DFT results

According to r2SCAN+rVV10, a gain peak (mostly the Si-H stretch of SiH bonded to Ge and two Si) in the infrared difference spectrum (after less before, reacting groups only, field normal to the surface, 20 cm-1 line width) of the step H* + H* → H2(g) (at two bonded surface atoms (Si-H and Ge-H)) on Si(110) with a chemisorbed hydrogen overlayer (simulation cell of 1.3 nm²) (remark: the product may have lower forms) has a harmonic wavenumber of 2129 cm-1. According to r2SCAN+rVV10, a loss peak (mostly the O-H stretch of weakly hydrogen-bonded OH bonded to Si) in the infrared difference spectrum (after less before, reacting groups only, field normal to the surface, 20 cm-1 line width) of the step O-H* + Hf(OMe)4 → O-Hf(OMe)3* + MeOH on Q³ α-cristobalite SiO2(101) surface (4.9 SiOH nm⁻²) (simulation cell of 1.6 nm²) (remark: such values missed their lab check in r2SCAN+rVV10; the product may have lower forms) has a harmonic wavenumber of 3697 cm-1.